compound, space group, method, D_calc [g/cm^3], mean NN distance [Å], lattice parameter a [Å], lattice constant b [Å], c [Å], conventional-cell β [deg]
VSeSH, "Pm, no. 6", r2SCAN+D3(BJ), 4.812, 2.129, 5.502, 3.179, 6.654, 104.9